Computed values

At the r²SCAN level, boundary diffusion of the substitutional-Cu/Al-site-vacancy pair along the Σ3 (112) symmetric tilt boundary with [1-10] tilt axis in CsCl-type RhAl (remark: not checked against measurements) shows a ΔE_seg (reference: same defect in bulk RhAl, negative = segregation favored) of 0.25 eV. At the PBEsol level, diffusion of the interstitial H along the coincidence interface of RhAl(110) with O-terminated α-quartz SiO2(0001) (matched at 10:6 surface cells, rotated by 0°, SiO2 strained by 0.9% and -1.1%) (remark: the same calculation in r2SCAN missed its lab check; an idealized interface; metastable, as the host can rebuild around the defect) shows a ΔE_seg (reference: same defect in bulk RhAl, negative = segregation favored) of -1.99 eV.